Calculated properties

Q: What does PBEsol (partly with r2SCAN force constants) + T-matrix and Boltzmann transport give for Nb on Ga's site in β-Ga2O3 in C2/m (octahedral Ga site, charge +1, 1 unpaired electron, no free-carrier scattering, 1e20 defects/cm³, 300 K, relaxation-time approximation) (remark: the same calculation in r2SCAN missed its lab check on dopants that give free carriers; the defect's scattering is probably a little low; leaves out scattering by the defect's spin or reorientation)?
A: The cut-off frequency below which phonon modes account for 50% of the lattice heat conduction is 2.1 THz and the phonon MFP Λ at κ_cum/κL = 50% is 78 nm.

Q: What does HSE06 (partly with r2SCAN force constants) + T-matrix and Boltzmann transport give for Cu at an interstitial site (Cu_i) in carbon in No. 227 (charge -2, 1 unpaired electron, no free-carrier scattering, 1e20 defects/cm³, 300 K, relaxation-time approximation) (remark: the same calculation in r2SCAN missed its lab check on dopants that give free carriers; leaves out scattering by the defect's spin or reorientation; from a small supercell, whose images affect the defect strongly)?
A: The cut-off frequency below which phonon modes account for 50% of the lattice heat conduction is 5.5 THz and the phonon MFP Λ at κ_cum/κL = 50% is 450 nm.

Q: What does r2SCAN + T-matrix and Boltzmann transport give for a Cd atom occupying a Si lattice site (Cd_Si) in 4H-silicon carbide (4H polytype, hexagonal (h) Si site, charge +1, 3 unpaired electrons, no free-carrier scattering, 1e20 defects/cm³, 300 K, relaxation-time approximation) (remark: this method missed its lab check on dopants that give free carriers; the defect's scattering is probably a little low; leaves out scattering by the defect's spin or reorientation)?
A: The cut-off frequency below which phonon modes account for 50% of the lattice heat conduction is 2.7 THz and the phonon MFP Λ at κ_cum/κL = 50% is 360 nm.

Q: What does r2SCAN + T-matrix and Boltzmann transport give for a C atom occupying an In lattice site (C_In) in w-indium nitride (charge +1, C relaxed off the site, no free-carrier scattering, 1e20 defects/cm³, 300 K, relaxation-time approximation) (remark: this method missed its lab check on dopants that give free carriers; the defect's scattering is probably a little low)?
A: The cut-off frequency below which phonon modes account for 50% of the lattice heat conduction is 1.7 THz and the phonon MFP Λ at κ_cum/κL = 50% is 48 nm.

Task: estimate the HSE06 (partly with r2SCAN force constants) + T-matrix and Boltzmann transport result for a Ga atom occupying a Sn lattice site (Ga_Sn) in rutile tin dioxide in No. 136 (charge +1, no free-carrier scattering, 1e20 defects/cm³, 300 K, relaxation-time approximation) (remark: the same calculation in r2SCAN missed its lab check on dopants that give free carriers; the defect's scattering is probably a little low).
Answer: cut-off frequency below which phonon modes account for 50% of the lattice heat conduction 2.5 THz and phonon MFP Λ at κ_cum/κL = 50% 61 nm

Q: What does PBEsol (partly with r2SCAN force constants) + T-matrix and Boltzmann transport give for a H atom occupying a Sb lattice site (H_Sb) in zinc-blende aluminum antimonide (neutral, H relaxed off the site, like an interstitial beside a vacancy, 1e20 defects/cm³, 300 K, relaxation-time approximation) (remark: the same calculation in r2SCAN missed its lab check; rough, as an atom is too loosely held to be harmonic)?
A: The cut-off frequency below which phonon modes account for 50% of the lattice heat conduction is 1.6 THz and the phonon MFP Λ at κ_cum/κL = 50% is 18 nm.

Q: What does r2SCAN + T-matrix and Boltzmann transport give for Na at an interstitial site (Na_i) in bixbyite indium oxide (charge +1, no free-carrier scattering, 1e20 defects/cm³, 300 K, relaxation-time approximation) (remark: this method missed its lab check on dopants that give free carriers; the defect's scattering is probably a little low)?
A: The cut-off frequency below which phonon modes account for 50% of the lattice heat conduction is 1.5 THz and the phonon MFP Λ at κ_cum/κL = 50% is 130 nm.

Task: estimate the PBEsol (partly with r2SCAN force constants) + T-matrix and Boltzmann transport result for interstitial Cr in BN in F-43m (neutral, 1e20 defects/cm³, 300 K, relaxation-time approximation) (remark: the same calculation in r2SCAN missed its lab check; may not be converged in the phonon mesh; from a small supercell, whose images affect the defect strongly; rough, as a distortion around the defect is nearly unstable).
Answer: cut-off frequency below which phonon modes account for 50% of the lattice heat conduction 12 THz and phonon MFP Λ at κ_cum/κL = 50% 39 nm